Computed values

According to rev-vdW-DF2, GeSb2S2Te2 [R3m] has an a-axis lattice constant of 4.092 Å, a lattice parameter c of 39.07 Å, a calculated density of 5.589 g cm⁻³, an average nearest-neighbour interatomic distance of 2.803 Å and an average interlayer spacing of 13.02 Å.
At the r2SCAN level, silicon at the boron position (next to 3 As and 1 Sb) in rhombohedral B2SbAs [R3m] (site fraction 1/16) shows an a-axis lattice constant of 3.601 Å, a lattice parameter c of 35.01 Å, a doped-site bond distance d_avg, averaged over the 4 nearest neighbours of 2.392 Å and a relative change in volume per atom of 2.699 %.
According to PBE, a sheet of HfPtSeSTe2 has an a-axis lattice constant of 3.809 Å, a b of 6.345 Å, an average nearest-neighbour interatomic distance of 2.586 Å, an out-of-plane distance between the outermost atoms of 3.460 Å, an average bond length from S to its 3 closest atoms of 2.521 Å and an average bond length from Se to its 3 closest atoms of 2.630 Å.
According to PBEsol, Mg4AsCl5 [P31m] has an a-axis lattice constant of 7.481 Å and a lattice parameter c of 5.135 Å.
According to PBEsol, cubic TbLaCo4 [F-43m] has an a-axis lattice constant of 7.048 Å.
At the PBE+D3(BJ) level, NbSeSBr2 [P-1] shows an a-axis lattice constant of 6.566 Å, a b of 6.606 Å, a lattice parameter c of 7.336 Å, a calculated density of 4.892 g cm⁻³, an average nearest-neighbour interatomic distance of 2.457 Å and an average interlayer spacing of 6.554 Å.
At the PBEsol level, arsenic at the germanium position in orthorhombic Si4C3Ge [Amm2] (site fraction 1/4) shows an a-axis lattice constant of 3.136 Å, a b of 6.672 Å, a lattice parameter c of 9.461 Å, a doped-site bond distance d_avg, averaged over the 4 nearest neighbours of 2.266 Å and a relative change in volume per atom of -1.140 %.
At the PBE level, germanium at the antimony position in tetragonal Al3As2Sb [I-4m2] (site fraction 1/5) shows an a-axis lattice constant of 4.122 Å, a lattice parameter c of 17.85 Å, a doped-site bond distance d_avg, averaged over the 4 nearest neighbours of 2.486 Å and a relative change in volume per atom of -1.372 %.
At the PBE level, a (001) film of Au (about 10 Å thick) shows an a-axis lattice constant of 2.937 Å, an average nearest-neighbour interatomic distance of 2.937 Å and an out-of-plane distance between the outermost atoms of 8.368 Å.
At the PBEsol level, tetragonal Mg4CdS5 [I-4m2] shows an a-axis lattice constant of 4.029 Å, a lattice parameter c of 28.29 Å, a calculated density of 2.675 g cm⁻³, an average nearest-neighbour interatomic distance of 2.453 Å and a shortest interatomic contact of 2.442 Å.
At the PBE level, copper at the cobalt position (site 2 of 2) in tetragonal Co2PtPdSi2 [P-4m2] (doped with 12.5% copper) shows an a-axis lattice constant of 3.911 Å, a lattice parameter c of 5.481 Å, a doped-site bond distance d_avg, averaged over the 4 nearest neighbours of 2.373 Å and a relative change in volume per atom of 0.782 %.
At the PBEsol level, Al substituting for Zn (site 3 of 3) in Mg2Zn3O5 [R3m] (11.1% Al) shows an a-axis lattice constant of 3.233 Å, a lattice parameter c of 39.30 Å, a doped-site bond distance d_avg, averaged over the 4 nearest neighbours of 1.804 Å and a relative change in volume per atom of -0.017 %.